DFT results

Calculations on a nanosheet of CuF<sub>2</sub> (lattice fixed to that of AgF<sub>2</sub>) with rSCAN yield a conduction band minimum below the vacuum level of 6.9 eV. Calculations on TiZrBa<sub>2</sub>O<sub>6</sub> (Amm2, orthorhombic) ((100)-plane biaxial strain: +2%, cell clamped out of plane) with rigid-ion Morse (force field) yield a minimum optical phonon frequency ω<sub>min</sub> at the Γ point (imaginary modes negative) of 42.45 cm^-1. With HSE06@PBE, we obtain for AlTlF<sub>4</sub> (P4/mmm, tetragonal) (+3% uniaxial strain parallel to [001]) a calculated min. direct gap of 5.450 eV. Calculations on Al<sub>5</sub>NP<sub>4</sub> (Imm2, orthorhombic) (-0.8% uniaxial strain parallel to [010]) with DFT-PBE yield an average volume per atom of 18 Å3/atom.